O4 Pt1 Ti1 [I4₁md, tetragonal] | GGA-PBEsol | E_f -1.83 eV atom⁻¹
Hg1 S2 Ta1 [Pmc2₁, orthorhombic] | rev-vdW-DF2 | E_f -0.87 eV atom⁻¹
Cu1 Sb3 Sr3 Zn1 [R3, rhombohedral] | GGA-PBE | E_f -0.74 eV atom⁻¹
As1 Ca1 [P6̄2m, hexagonal] | GGA-PBEsol | E_f -1.10 eV atom⁻¹
Au1 O4 V1 Zn1 [I4̄, tetragonal] | r²SCAN | E_f -1.58 eV atom⁻¹
H1 K3 Te1 [Pm3̄m, cubic] | r2SCAN+rVV10 | E_f -0.88 eV atom⁻¹
La1 Lu1 O6 Sc2 [Pmc2₁, orthorhombic] | r²SCAN | E_f -3.81 eV atom⁻¹
N1 Na1 O2 W1 [I4cm, tetragonal] | r2SCAN+rVV10 | E_f -1.73 eV atom⁻¹
AlB2-type tantalum diboride [P6/mmm, hexagonal] | r²SCAN | E_f -0.68 eV atom⁻¹; vs measured: formation enthalpy = -52 kcal/mol (AlB2 type, 298 K)
Au2 Pt1 [I4/mmm, tetragonal] | r²SCAN | E_f 0.03 eV atom⁻¹
Ca4 Cu1 H12 Rh3 [Im3̄m, cubic] | r²SCAN | E_f -0.60 eV atom⁻¹
cadmium indium selenide (CdIn₂Se₄) [P3m1, trigonal] | HSE06+D3 | E_f -0.58 eV atom⁻¹